Calculated properties

At the PET-MAD-S 1.6 (machine-learned potential) level, CuSe in #129 (remark: doubtful: it includes the strain energy of another functional's geometry) shows a total-energy difference E − E_P63/mmc of 51.00 meV atom⁻¹.

At the DFT (r2SCAN) level, anatase-type O2Sn in #141 shows a total-energy difference E − E_P63/mmc of -466.7 meV atom⁻¹.

At the DFT (LDA) level, cubic Na2S (remark: doubtful: it includes the strain energy of another functional's geometry) shows a total-energy difference E − E_P63/mmc of -86.33 meV atom⁻¹.

According to optB86b-vdW, cubic BaO3Zr (R3m starting geometry) (remark: doubtful: it includes the strain energy of another functional's geometry) has a total-energy difference E − E_P63/mmc of -66.78 meV atom⁻¹.

According to SevenNet-l3i5 (machine-learned potential), Na2Te in #62 has a total-energy difference E − E_P63/mmc of -43.62 meV atom⁻¹.

At the DFT-PBEsol level, WC-type NbN in P-6m2 (remark: doubtful: it includes the strain energy of another functional's geometry) shows a total-energy difference E − E_P63/mmc of -185.6 meV atom⁻¹.

According to DFT (r2SCAN), CuS in P63mc (remark: doubtful: it includes the strain energy of another functional's geometry) has a total-energy difference E − E_P63/mmc of 32.52 meV atom⁻¹.

According to r2SCAN+rVV10, HfN in #186 (remark: doubtful: it includes the strain energy of another functional's geometry) has a total-energy difference E − E_P63/mmc of 492.8 meV atom⁻¹.

At the r2SCAN+rVV10 level, BN in #187 shows a total-energy difference E − E_P63/mmc of -2.74 meV atom⁻¹.

At the DFT-PBEsol level, InS in #194 (initially NiAs-type) (remark: doubtful: it includes the strain energy of another functional's geometry) shows a total-energy difference E − E_P63/mmc of 109.2 meV atom⁻¹.

According to PET-MAD-S 1.6 (machine-learned potential), β-CSi (remark: doubtful: it includes the strain energy of another functional's geometry) has a total-energy difference E − E_P63/mmc of -547.5 meV atom⁻¹.

At the PET-OMat-S (machine-learned potential) level, CeNiSn in #62 (relaxed from Pna2_1) shows a total-energy difference E − E_P63/mmc of -59.72 meV atom⁻¹.

According to SevenNet-l3i5 (machine-learned potential), AgLi3 in #225 has a total-energy difference E − E_P63/mmc of -12.76 meV atom⁻¹.

According to PET-OMat-S (machine-learned potential), FeS in #62 has a total-energy difference E − E_P63/mmc of -54.99 meV atom⁻¹.

According to DFT-PBE, MgO (remark: doubtful: it includes the strain energy of another functional's geometry) has a total-energy difference E − E_P63/mmc of -33.68 meV atom⁻¹.

At the DFT (LDA) level, GaTe in #160 shows a total-energy difference E − E_P63/mmc of -1.88 meV atom⁻¹.